The reaction O-H* + SiH2(NEt2)2 → O-SiH2(NEt2)* + HNEt2 (first ligand exchange) on monoclinic HfO2(001) bearing 7.6 bridging OH per nm² (hydroxylated) (cell area 1.06 nm²) was studied in rev-vdW-DF2//r²SCAN+rVV10 (remark: r2SCAN+rVV10 missed its lab check on barriers), where its effective barrier with desorption included (largest climb from any state to a later one along the reaction path) equals 0.60 eV.
The recoil ejection of F from the surface of pristine Cu(111) after an uptake of 9.1 F atoms nm⁻² (outermost surface F, 3-fold coordinated to Cu, kicked straight out along the normal, lateral cell area 0.66 nm², 0 K) was studied in RPBE on r²SCAN geometries (remark: the same calculation in r2SCAN missed its lab check on differences between elements' cohesive energies), where its energy cost of removing a neutral fluorine atom with all atomic positions fixed equals 3.30 eV.
A C atom (in C5H16NSi, which has no bond to the surface; bonded to 3 H and N; one of 2 alike) of reacted SiMe3(NMe2) (turned into C5H16NSi (with H from the slab, with no bond to the surface)) on GaAs(100)-(2×2), ending in As dimers with one H each (coverage 0.78 per nm²) was studied in r²SCAN ΔSCF on r²SCAN+rVV10 geometries (remark: not checked against measurements; other products may be lower), where its C 1s BE shift referenced to C attached to 3 H and one N in TMSDMA vapor equals 0.60 eV, its initial-state C 1s binding-energy shift vs. C bound to 3 H and N in gas-phase (dimethylamino)trimethylsilane (DMATMS) equals 2.19 eV and its final-state component of the C 1s CLS vs C bonded to 3 H and N in Me3SiNMe2(g) equals -1.59 eV.
Hf_Au in AuAl2 in No. 225 was studied in PBEsol on r²SCAN geometries (remark: not checked against measurements), where its heat of solution of hafnium (references: bulk Hf and bulk Au) equals 3.81 eV.
Within RPBE + transition-state theory with a kT/h prefactor, an As dangling bond (backed by two Ga and one As) near the interface of Al2O3 on As-terminated GaAs(001) (1.6 Å into the GaAs from interface 2, the lower As-terminated (001) face of GaAs against Al2O3, total charge 0, reaction: As-H → H in one of that atom's back bonds) (remark: one path at one site in one model; the bonds that change differ from those named; the reactants have a lower arrangement; not checked against measurements) is found to have a log₁₀ of the forward reaction rate (s⁻¹) including zero-point energy at 125 °C of 9.3 and a log₁₀ of the forward reaction rate (s⁻¹) including zero-point energy at 400 °C of 11.0.
the N_O defect near the interface of SiO2 with the polar faces of Al0.25Ga0.75N (1.1 Å on the a-SiO2 side of interface 1, Al0.25Ga0.75N(0001) metal face, at a site bonded to 1 Al + 1 Si) was studied in DFT-r2SCAN (remark: one site in one model; shallow levels aren't counted), where its most stable defect charge state with the Fermi energy at the valence-band maximum of Al0.25Ga0.75N equals 2 e and its thermodynamically stable charge state at EF = E_CBM in Al0.25Ga0.75N equals -1 e.
the reaction Ni(CH3CH(CH2)CH3)Cl* → Ni(CH3C(CH2)CH3)Cl* + H* on Al-terminated NiAl(100) was studied in harmonic transition-state theory on r²SCAN+rVV10//rev-vdW-DF2 (remark: the same calculation in rev-vdW-DF2 missed its lab check on barriers; a bond is so stretched that an adsorbate may be little more than its pieces; the barrier may be too low, as DFT didn't follow the whole path), where its lg(k_rev/s⁻¹) at 300 °C, site-normalised, unit coverages equals 8.0.
Within HSE06-D3(BJ)//r²SCAN+rVV10, the reaction O-H* + TiCl4 → O-TiCl3* + HCl (first ligand exchange) on hydroxylated MgO (111) surface carrying 13.1 bridging OH per square nanometre (0.91 nm² supercell) (remark: not checked against measurements) is found to have an adsorption energy before reaction, E(adsorbed) − E(separated) of -1.79 eV, a reaction energy after desorption of the gaseous product, relative to the separated reactants of -2.05 eV, an energy change from separated reactants to products still adsorbed on the surface of -2.55 eV and a desorption energy E_des (gaseous product) of 0.50 eV.
Within RPBE on r²SCAN geometries, Au solute in HfC in No. 225 (element-rich limits at μi = μi(pure element) or where a vacancy formation energy reaches zero, other compounds neglected) (remark: the same calculation in r2SCAN missed its lab check; this route is in doubt) is found to have an activation energy for Hf-vacancy-mediated diffusion at equilibrium under Hf-rich conditions, referenced to the most stable site of 11.84 eV and an activation energy for Hf-vacancy-mediated diffusion at equilibrium under C-rich conditions, referenced to the most stable site of 8.48 eV.
An O atom (bonded to 1 In, 1 Ga and 1 Zn; 3.51 Å from the defect) at interstitial H (charge -1; as a hydroxyl; nearest metals Zn at 2.5 Å, In at 2.5 Å, Zn at 2.5 Å, In at 2.6 Å and Zn at 2.6 Å) in amorphous InGaZnO4 quenched at 3 K/ps was studied in DFT-r2SCAN (remark: such values missed their lab check; a learned potential made the glass; it may ionize in a larger cell; metals trap two of the electrons, and in HSE06 such forms are almost never as stable as charge +1; includes a lasting rearrangement of the glass), where its NQCC C_Q for ¹⁷O equals 5.45 MHz and its ηQ equals 0.10.
The band of the symmetric Mo-O stretch of O bonded to La and Mo (one mode per cell) at the reacting site after the step MoO2Cl2 → MoO2Cl* + Cl* on hexagonal-phase La2O3(0001), bare (1.2 nm² surface cell) was studied in rev-vdW-DF2 (remark: such values missed their lab check in r2SCAN+rVV10; the product may have lower forms), where its ω_harm equals 849 cm^-1.
Within one-shot HSE06 on r²SCAN+rVV10 orbitals and geometries, an unsupported (201) nanosheet comprising 8 cationic layers of antipolar Pbca-Hf0.5Zr0.5O2 (indices in the a, b, c = 10.0, 5.2, 5.1 Å setting, Hf/Zr alternating plane by plane, after adsorption of 6 H2O per side per 75 Å² cell) (remark: this method missed its lab check; some molecules are loosely bound and turn easily; sensitive to the arrangement of H; the k-mesh can miss a band edge) is found to have an E_vac − E_VBM(bulk) on the side with the higher vacuum level of 7.75 eV and an ionization energy from the bulk VBM at the surface with the lower vacuum level of 7.53 eV.
Within LAK on r²SCAN geometries, a Ga atom (with a share of the trapped electrons; neighbours O at 1.83, 1.86 and 1.86 Å; nearest metal In at 2.76 Å; 1.73 Å from the defect) at an O vacancy (charge 0; the missing O was bonded to 2 In and 1 Ga; nearest metals In at 1.6 Å, Ga at 1.7 Å, In at 2.2 Å, In at 3.1 Å and Zn at 3.5 Å) in amorphous In-Ga-Zn-O (In:Ga:Zn = 3:1:1) (remark: such values missed their lab check; a learned potential made the glass) is found to have a ⁷¹Ga quadrupole coupling constant (C_Q) of 10.9 MHz and a ηQ of 0.31.
Within DFT-r2SCAN, an O atom (bonded to 2 Ga and 1 Zn; 3.29 Å from the defect) at an O vacancy holding one H (charge +1; as H on metal; the missing O was bonded to 2 Ga and 2 Zn; nearest metals Zn at 1.8 Å, Ga at 1.9 Å, Ga at 2.4 Å, Zn at 2.4 Å and Ga at 3.5 Å) in amorphous In-Ga-Zn-O (In:Ga:Zn = 1:3:6) (remark: such values missed their lab check; a learned potential made the glass) is found to have a NQCC C_Q for ¹⁷O of 4.67 MHz and a ηQ of 0.84.
Be diffusing by the vacancy mechanism in Ni2Al3 in No. 164 (on the Al sublattice, in a pair with one Al vacancy) was studied in optB86b-vdW on r²SCAN geometries (remark: not checked against measurements; an upper bound; activation energies built on it missed their lab check), where its migration energy in the (001) plane equals 0.91 eV, its upper bound on the migration barrier for three-dimensional diffusion equals 1.07 eV and its energy of the highest solute–vacancy exchange transition state above the lowest-energy solute–vacancy pair equals 0.90 eV.
The reaction SnCl2(g) + H* → SnHCl2* (insertion in a surface bond) at a surface Ge atom on H-terminated Ge(111) (1.25 nm² supercell) was studied in rev-vdW-DF2//r²SCAN+rVV10 (remark: not checked against measurements), where its activation barrier relative to the adsorbed state equals 1.31 eV, its transition-state energy relative to the separated reactants equals 0.82 eV, its ΔE‡_rev equals 1.24 eV and its overall energy barrier (largest rise from any state to a later one) equals 1.31 eV.
Within PBEsol + non-self-consistent spin-orbit coupling on rescaled r²SCAN geometries, an unsupported Ø 0.62 nm nanowire with [100] axial orientation, made of Al3Hf in No. 139 (D0₂₂ structure, 7 atoms per repeat, Al5Hf2, 300 K, current along the wire axis) (remark: not checked against measurements; run without spin, though it may be magnetic) is found to have a conductance in the ballistic limit (Fermi energy shifted by -0.2 eV) of 1.34 G₀, a conductance in the ballistic limit (Fermi energy shifted by -0.1 eV) of 1.44 G₀, a conductance in the ballistic limit (Fermi energy shifted by +0.1 eV) of 3.09 G₀ and a conductance in the ballistic limit (Fermi energy shifted by +0.2 eV) of 3.25 G₀.
The (Ca_Ga + B_Ga) complex in wurtzite GaN in No. 186 (charge 0, spin 1/2, about Cs symmetry, nucleus: N with 4 Ga at 1.94 to 1.95 Å, 2.99 Å from the atom with the most spin, mean of 2 alike) was studied in DD-PBE0 on HSE06 geometries (remark: the sign means little, as η is near 1), where its ¹⁴N NQCC equals -0.12 MHz.
Within HSE06 ΔSCF on r²SCAN+rVV10 geometries, a surface O atom (bonded to 2 Zn, and to Al of the adsorbate; 0.2 Å above the adsorbate-free surface's top heavy atom) beside the adsorbed product of the step O-H* + AlMe2(OiPr) → O-AlMe(OiPr)* + CH4 on hydroxyl-terminated wurtzite ZnO(0001) with bridging OH at a surface density of 5.6 nm⁻² (areal coverage of 0.92 per square nanometer) (remark: its lab check passed, but had no case like this; the slab has an unscreened polarization field; the slab's own field lowers the top's lines by roughly 0.2 eV against the substrate's; the product may have lower forms) is found to have a binding energy Eb of the oxygen 1s level with respect to the vacuum level of the surface without adsorbates (calibrated to one measured line) of 532.26 eV and an O 1s CLS relative to the substrate component of -0.86 eV.
Ga_Zn in zincblende ZnTe (+1 charge state, excluding phonon scattering by free carriers) was studied in PBEsol (partly with r²SCAN force constants) + T-matrix and Boltzmann transport (remark: the same calculation in r2SCAN missed its lab check on dopants that give free carriers; the defect's scattering is probably a little low), where its lattice heat conductivity for 1 × 10¹⁷ defects per cubic centimetre at room temperature equals 21.6 W m-1 K-1, its 300 K lattice thermal conductivity at a defect density of 1E18 cm-3 equals 21.6 W m-1 K-1, its κ_lat(300 K) at a defect concentration of 1×10¹⁹ cm⁻³ equals 21.5 W m-1 K-1, its lattice thermal conductivity at room temperature for a defect concentration of 1 × 10²⁰ cm⁻³ equals 20.5 W m-1 K-1 and its phonon thermal conductivity at room temperature and a defect density of 1 × 10²¹ cm⁻³ equals 14.8 W m-1 K-1.
Within LDA on rescaled PBEsol geometries, the [0001] step on the (10-10) surface of Co in No. 194 ((2-1-10) vicinal slab, no reconstruction, step height 1 layer, terrace width 3.7 Å, short first interlayer spacing on the terrace, lowest-energy step-edge termination (PBEsol), minimum coordination number 7 at Co) (remark: such dipoles came out smaller than the few measured ones) is found to have a step dipole per period along the edge (positive values lower the work function) of 0.143 D.
An O atom (bonded to 3 In and 1 Zn at 2.04 to 2.20 Å) in amorphous In-Ga-Zn oxide (In:Ga:Zn = 2:3:1) (defect-free, quenched sample 7) was studied in DFT-r2SCAN (remark: such values missed their lab check; a learned potential made the glass; the sign means little, as η is near 1), where its NQCC C_Q for ¹⁷O equals -1.92 MHz and its ηQ equals 0.92.
A Cl atom (in Cl4Ta; bonded to Ta) of the adsorbed product of the step TaCl5 → TaCl4* + Cl* on clean Rh(111) surface (areal coverage of 1.01 per square nanometer) was studied in PBEsol ΔSCF on r²SCAN+rVV10 geometries (remark: not checked against measurements; the product may have lower forms), where its ΔEB(Cl 2p3/2) + Φ(adsorbate-free surface), relative to the average over 5 Cl bonded to Ta in gaseous TaCl5 equals -2.30 eV.
Within DFT-r2SCAN, a Zn atom (neighbours O at 1.94, 2.02 and 2.10 Å; H at 1.63 Å; nearest metal Ga at 2.86 Å; 1.63 Å from the defect) at an O vacancy holding two H (charge +2; as one H on metal and a hydroxyl; the missing O was bonded to 2 Ga and 2 Zn; nearest metals Ga at 1.9 Å, Zn at 1.9 Å, Ga at 2.4 Å, Zn at 2.5 Å and Zn at 3.3 Å) in amorphous gallium-zinc oxide (2:1 Ga:Zn) (remark: not checked against measurements; a learned potential made the glass; without the cell's charged background, about 0.2 eV higher per unit of positive charge; with the core hole its sign may differ) is found to have a Zn 1s binding energy shift in the initial-state approximation, relative to the Zn mean in the pristine film of 0.87 eV and a Zn 1s BE shift (initial state only, same atom, defective minus pristine) of 0.51 eV.